DFT results

In2SnPb (I-42d, no. 122) | MACE-MPA-0 (machine-learned potential) | volume: 29 Å³/atom
Ge4SnSiN8 (R3m, no. 160) | PBEsol | mean electronic relative permittivity: 6.870 | long-wavelength refractive index (mean over directions): 2.621
brookite TiO2 (Pbca), (010) surface, 4.6 Å film | PBEsol | electron affinity: 4.6 eV [measured: TiO2 (phase not stated): electron affinity = 4.2 eV (approximate, solar cell photoanode)]
ScAlIn2O6 (R3) | PBEsol | bulk modulus: 181 GPa